r²SCAN run on LaRu2Si2Sr (space group P4mm) finished: lattice constant a = 4.262 Å, lattice constant c = 7.452 Å
rVV10 run on Pt3Se5Te3Zr (space group P3m1), I replacing Se (site 5 of 5), 1 out of 15 finished: density of states within about 0.4 eV of the Fermi level = 0.417 states/eV per atom
OFR2 run on In2Se5 (space group P1), Bi replacing Se (site 4 of 5), 1 out of 20 (remark: doubtful: it includes the strain energy of another functional's geometry) finished: substitution energy = 0.7 eV
r²SCAN run on (100) K2NaNbSe4 surface (space group I-42m), 8.0 Å thick film (remark: doubtful: the cells may differ in a second way, such as a distortion that only some of them made, so their differences needn't come from the stated change) finished: surface energy = 0.2 J/m2